| Formula | Space group | Functional | me* [m_e] |
|---|---|---|---|
| RbErTe4 | P4/nbm, #125 | r²SCAN+rVV10 | 0.62 |
| MgPdF4 | Cmmm, #65 | r²SCAN | 6.20 |
| CsKPbBr4 | I4mm | r²SCAN+rVV10 | 0.36 |
| Cs3LaTb2Te6 | C2/m, #12 | r²SCAN+rVV10 | 0.49 |